Computed values

amorphous InGaZnO4 of low density (5.53 g/cm³), O atom (neighbours Ga at 1.87 Å (which has 4 O), In at 2.02 Å (5 O), In at 2.14 Å (5 O)), defect-free, quenched sample 5, rearranged to a lower form, 1 eV broadening, energy scale calibrated to ZnO's measured peak; r2SCAN with a full core hole (remark: such values missed their lab check; a learned potential made the glass); onset of the O K-edge absorption (where the cross-section reaches 0.25 Mb) 531.62 eV; centroid of the O K-edge absorption (over 528 to 548 eV) 538.50 eV; peak energy of the O K-edge absorption (1st of 4 peaks) 533.2 eV; peak energy of the O K-edge absorption (2nd of 4 peaks) 535.0 eV; peak energy of the O K-edge absorption (3rd of 4 peaks) 537.5 eV; peak energy of the O K-edge absorption (4th of 4 peaks) 544.7 eV
hydrogenated amorphous silicon carbonitride (a-SiCN:H, 21 at.% H, Si46N32C26H28 cell), reaction Si-N + H2 → Si-H + H-N of one molecule with one Si-N bond, one typical site, r(Si–N) = 1.74 Å, CN of attacked Si = 2 N + 2 C, CN of leaving N = 3 Si, θ(Si–N–Si) = 90°, 129° from the reacting bond; r2SCAN+rVV10 (remark: the glass is a bond-switching model; other bonds change too; this glass's gap and easiest reactions may be those of defects; the highest of 2 saddles; the attacked bond doesn't fully break); zero-point correction to the transition-state energy (relative to the free gas and the empty glass) 0.18 eV
α-cristobalite SiO2(101) with 4.9 OCH3 per nm², C atom (in CH3; bonded to 3 H, and to C of the surface) of reacted AlMe2Cl (split into CH3AlCl (on O) and C2H6 (with CH3 from the slab, with no bond to the surface)), coverage 0.61 per nm²; r2SCAN ΔSCF on r2SCAN+rVV10 geometries (remark: not checked against measurements; other products may be lower); core-level C 1s binding-energy shift (relative to C bonded to 3 H and Al in gaseous AlMe2Cl) -0.90 eV; initial-state part of the C 1s shift (relative to C bonded to 3 H and Al in gaseous AlMe2Cl) -0.57 eV; final-state (screening) part of the C 1s shift (relative to C bonded to 3 H and Al in gaseous AlMe2Cl) -0.33 eV
beta-ZrF4 (100), ligand transfer F* + CCl4 → Cl* + CFCl3, which hands Cl to a top Zr atom (originally bonded to 6 F), surface unit cell of 1.54 nm²; RPBE//r2SCAN+rVV10 (remark: r2SCAN+rVV10 missed its lab check on barriers); reverse barrier (from the adsorbed products) 0.06 eV
monoclinic HfO2, complex formed by H at an interstitial site and Y on the Hf site, total magnetization (μB): 1 for q = -1, 0 for q = -2, metastable minimum for q = -2; HISS (remark: one charge is never the lowest (negative U); a lower electronic state was found; the pair isn't bound at some charges; the host also self-traps holes; such values missed their lab check); vertical emission energy if radiative (hole capture at charge -2) 5.65 eV
Ge(111), with one H on each top Ge atom, etch step (*Ge)GeCl3 → *GeCl + GeCl2(g) (GeCl2 leaving), 1.25 nm² cell; HSE06-D3(BJ)//r2SCAN+rVV10 with a ωB97M-V cluster correction (remark: r2SCAN+rVV10 missed its lab check on desorption); reaction energy (to the separated products) 1.06 eV; desorption energy of the gaseous product 0.52 eV
CH3N(CH2)CH2CH2N adsorbate on the Co/Si-terminated CoSi2(110) facet; RPBE//rev-vdW-DF2 (remark: the same calculation in rev-vdW-DF2 missed its lab check); formation energy (against CH4(g), NH3(g) and H2(g)) 5.05 eV
Nb_3 cluster adsorbed on a freestanding MoS2 monolayer with a top-side S vacancy concentration of 1/16, lowest-energy structure found, unreacted with the surface; r2SCAN+rVV10 (remark: this method missed its lab check; each separated part has a vacancy of its own; rests on an intact structure that is metastable against reacting with the surface; the flat form isn't level); binding energy per atom against isolated adatoms (positive if bound) -0.77 eV; energy to detach one atom as an isolated adatom -1.24 eV
bare, unpassivated (10-10) GaN, surface Ga atom (bonded to 3 N, and to F of the adsorbate; 0.1 Å above the adsorbate-free surface's top heavy atom; one of 2 alike) beside reacted SF6 (split into F3S (on N), F (on N) and 2 × F (on Ga)), adsorbate coverage of 1.01 per nm²; r2SCAN ΔSCF on r2SCAN+rVV10 geometries (remark: its lab check passed, but had no case like this; its calibration, in a metal, may not carry over; other products may be lower); core-level Ga 2p3/2 binding energy (from the vacuum level of the adsorbate-free surface, calibrated to one measured line) 1122.00 eV
amorphous phase of In-Ga-Zn-O with 2:1:3 cation stoichiometry, O atom (bonded to 2 Ga and 1 Zn; 3.73 Å from the defect) at interstitial H (charge -1; as H on metal; nearest metals Zn at 1.7 Å, Zn at 1.8 Å, Zn at 1.9 Å, Ga at 3.5 Å and In at 3.5 Å); LAK on r2SCAN geometries (remark: such values missed their lab check; a learned potential made the glass; usually not the lowest form at this charge; includes a lasting rearrangement of the glass); quadrupole coupling C_Q of ¹⁷O 3.80 MHz
TiO2 (I41/amd), anatase structure, in tension along [001], other stresses relaxed; r2SCAN; lowest phonon frequency (over a small supercell's wavevectors without the translations, negative if imaginary, at 12.5% tensile strain) 1.28 THz; lowest phonon frequency (over a small supercell's wavevectors without the translations, negative if imaginary, at 15% tensile strain) 1.00 THz
Al2SbAs (P-4m2), O on Sb's site, an ordered alloy, with the pure elements as reservoirs; r2SCAN+rVV10 with HSE06 band edges (remark: not checked against measurements); formation energy with Fermi level in mid gap -2.39 eV; most stable charge with Fermi level in mid gap -1 e
amorphous phase of In-Ga-Zn-O with 3:2:1 cation stoichiometry, O atom (bonded to 1 In, 1 Ga and 1 Zn; 3.83 Å from the defect) at an O vacancy holding one H (charge +1; as H on metal; the missing O was bonded to 1 Ga and 3 Zn; nearest metals Ga at 1.8 Å, Zn at 2.1 Å, Zn at 2.4 Å, Zn at 2.5 Å and In at 3.2 Å); r2SCAN (remark: such values missed their lab check; a learned potential made the glass); quadrupole coupling C_Q of ¹⁷O 4.97 MHz; field-gradient asymmetry η 0.56
gas-phase dissociative ionization e⁻ + ScCl2(NMe2) → ScCl(NMe2) + Cl⁺ + 2 e⁻; B2GP-PLYP-D3(BJ)//ωB97X-D3(BJ) (remark: not checked against measurements); thermochemical threshold energy at 0 K 18.30 eV
Si0.5Ge0.5(100)-2×1 capped with one Cl per dimer atom, etch step (*Ge)2SiCl2 + Cl(g) → (*Ge)SiCl3 + *Ge• (Cl• breaking the Si-Ge back bond, from the Si side; once the site has reacted with 1 Cl2), starting geometry around one Si atom: Si-Cl bonds of 2.03 and 2.09 Å, Si-Ge bonds of 2.37 and 2.43 Å, in a cell of 1.22 nm²; r2SCAN+rVV10 (remark: this method missed its lab check on barriers; a higher saddle may lie on the way; includes the strain of a crowded layer; one random arrangement of the alloy; semilocal DFT tends to lower or remove radicals' barriers; the path was followed in a higher electronic state; the saddle covers only a later part of the step; the saddle may be that of another motion; without the halogen atom's spin-orbit coupling); transition-state energy (relative to the separated reactants) -0.41 eV
NiAl (Pm-3m), free-standing 1.94 nm diameter [110] nanowire, 102 atoms per repeat, as Al51Ni51; r2SCAN (remark: this method missed its lab check on elements' work functions); work function 4.48 eV
Al vacancy near the interface of SiO2 on the polar faces of Al0.25Ga0.75N, 5.8 Å into the Al0.25Ga0.75N from interface 1, the metal face, (0001), of Al0.25Ga0.75N against SiO2, site bonded to 4 N; TASK (remark: one site in one model; the defect moves or rebonds away from this site; not converged with the cell's size; an unsure charge correction; a broken-symmetry spin state; the same calculation in HSE06 missed its lab check); effective correlation energy U (charge +2) -0.44 eV
substitutional scandium impurity at the Σ5 (310)[001] symmetric tilt grain boundary in face-centered cubic copper, 0.20 nm² of GB area per Sc atom, stretched perpendicular to the GB plane at 0 K, in-plane lattice parameters fixed, bicrystal of 40 sites, 3.6 Å minimum width, GBs 12 Å apart, strain measured from the undoped bicrystal length, tension taken as positive; r2SCAN; normal stress (at 0% strain) -3.6 GPa; normal stress (at 3% strain) 1.8 GPa; normal stress (at 6% strain) 6.4 GPa; normal stress (at 9% strain) 10.5 GPa; normal stress (at 12% strain) 13.8 GPa; normal stress (at 15% strain) 16.1 GPa
surface reaction Ir(CH2CHCH2)3(ads) → Ir(CH2CHCH2)2(ads) + CH2CHCH2(ads) on CH3C-covered Ir(111) (3.7 CH3C per nm²), 1.61 nm² surface supercell; RPBE//rev-vdW-DF2 (remark: this method puts whole depositions too far uphill); reaction energy (each species adsorbed separately) -1.67 eV
dimerized Si(100) (2×1) with a single Cl chemisorbed on every dimer atom, one impact of a neutral 25 eV Cl atom, along the normal, straight-in line passing 1.91 Å from Si (z = −1.2 Å) and 0.14 Å from Si (z = −2.5 Å), z from the top, slab at 0 K, when the projectile feels its largest force; r2SCAN molecular dynamics (remark: the slab is thin for this impact; one trajectory, not a mean); depth of the projectile (below the host's highest atom, negative above it) 1.18 Å
amorphous gallium zinc oxide with an atomic Ga:Zn ratio of 5:1, O atom (neighbours Ga at 1.81 Å (which has 4 O), Ga at 1.90 Å (3 O), Zn at 1.96 Å (4 O); 3.1 Å from the defect) at an O vacancy (charge 0; the missing O was bonded to 3 Ga; nearest metals Ga at 1.5 Å, Ga at 1.5 Å, Ga at 2.4 Å, Ga at 2.9 Å and Ga at 3.3 Å); LAK ΔSCF on r2SCAN geometries (remark: not checked against measurements; a learned potential made the glass); core-level O 1s binding-energy shift (relative to its element's mean in the defect-free film) -0.48 eV
SiO2 on pseudomorphic Si0.5Ge0.5(001) with the in-plane lattice constant of Si, Si dangling bond (backed by two Si and one Ge, a centre of the Pb family) near the interface, 0.9 Å into the Si0.5Ge0.5 from interface 1, total charge 0, reaction: Si• + HF → Si-F + H; r2SCAN+rVV10 (remark: one path at one site in one model; the released atom ends up bonded, not free; an end point may not be fully relaxed; the path dips below its end; not checked against measurements); energy of the final state relative to the neutral dangling bond alone and HF in the gas -0.52 eV
amorphous indium gallium oxide with an atomic In:Ga ratio of 2:1, In atom (bonded to 5 O; 2.90 Å from the defect) at interstitial H (charge +1; as a hydroxyl; nearest metals In at 2.5 Å, In at 2.7 Å, Ga at 2.7 Å, In at 2.7 Å and In at 2.9 Å); LAK on r2SCAN geometries (remark: such values missed their lab check, which had only other elements; a learned potential made the glass); quadrupole coupling C_Q of ¹¹⁵In -268 MHz
bare InP (110) surface, reaction Si2H6(g) → SiH3* + SiH3* (dissociative adsorption; SiH3 goes to the In atom and SiH3 to the P atom) at two top atoms that face each other across a trough (bare In and bare P), 1.47 nm² surface cell; r2SCAN+rVV10 (remark: charges from the smooth valence density); total Bader charge of the atoms that came from the gas (at the transition state) 0.03 e; total Bader charge of the atoms that came from the gas (with the products adsorbed) 0.41 e
N in place of O at the 180° domain wall on (010) in polar orthorhombic (Pca21) HfO2, with the tetragonal pattern kept and the polar layers in register, at +1% biaxial strain across the polar axis, charge -1, defect at (0.25, 0.75, 0.25) of the non-polar parent's cell, 3-fold O site, one defect per 53 Å² of wall; r2SCAN+rVV10; shortest bond of N (at its best place at the wall) 2.05 Å; Bader charge of N (at its best place at the wall) -1.76 e; shortest bond of N (in its preferred domain) 2.00 Å; Bader charge of N (in its preferred domain) -1.71 e
amorphous ZrO2 with one added Mg atom, charge state +2, E_F at midgap, averaged over the lowest-energy site of each cell; r2SCAN+rVV10 on r2SCAN geometries (remark: not checked against measurements; a learned potential made the glass); solution energy (against bulk Mg) -4.22 eV; solution energy (against a free Mg atom) -6.04 eV
monoclinic-phase HfO2(001) capacitor with Ti3AlC(001) electrodes, Al atom (bonded to 1 O at 1.86 Å and 6 Ti at 2.73 to 3.18 Å; 2.8 Å from the defect's centre; in the electrode's outer plane) at Si on Ti's site (in the electrode's outer plane) in a stack; LAK ΔSCF on r2SCAN geometries (remark: atoms' shifts narrowly missed their lab check; one small model of the interface; atoms move off their sites; the stack's own moments are left out); core-level Al 2p binding energy (from the Fermi level, calibrated to one measured line) 73.06 eV
dissociation of adsorbed CH3CH(CH3)OH into adsorbed CH3C(CH3)OH and H on PF3-precovered Mo(110) (3.6 PF3 per nm²), 1.12 nm² surface supercell; harmonic transition-state theory on RPBE//rev-vdW-DF2 (remark: any barrier to entering the layer is left out; may be too fast, as any rise to the separated fragments isn't counted); log10 of the reaction probability per collision from the gas (300 °C, if the layer doesn't block it) -14.6
cubic CoAl (Pm-3m), unsupported nanowire of diameter 1.74 nm with its axis along [110], made, wire stoichiometry Al42Co42, 84 atoms in the 1D unit cell; RPBE on rescaled PBEsol geometries (remark: this method missed its lab check on elements' work functions); work function 4.19 eV
tetragonal NbAl3 (I4/mmm), vacancy-mediated Cu diffusion, substituting for Al, as a complex with a vacant Al site; optB86b-vdW on r2SCAN geometries (remark: not checked against measurements); solute-vacancy binding energy (positive if they attract) -0.16 eV
beta-Ga2O3, complex formed by Zr on the Ga site and Li on the Ga site, charge 0, spin 1/2, on the Ga site with 4 O at a mean 1.84 Å and the Ga site with 6 O at a mean 2.00 Å, about C1 symmetry, nucleus: Ga with 4 O at 1.83 to 1.86 Å, 3.28 Å from the atom with the most spin; DD-PBE0 on HSE06 geometries; net spin on the atom (in its Voronoi cell) -0.002 electrons
amorphous gallium zinc oxide with an atomic Ga:Zn ratio of 1:2, O atom (bonded to 1 Ga and 2 Zn; 3.93 Å from the defect) at interstitial H (charge +1; as a hydroxyl; nearest metals Zn at 2.3 Å, Zn at 2.4 Å, Ga at 2.5 Å, Zn at 2.5 Å and Zn at 2.5 Å); r2SCAN (remark: not checked against measurements; a learned potential made the glass; without the cell's charged background, about 0.2 eV higher per unit of positive charge; with the core hole its sign may differ); initial-state O 1s binding-energy shift (relative to its element's mean in the defect-free film) -0.17 eV; initial-state O 1s binding-energy shift (relative to the same atom without the defect) 0.10 eV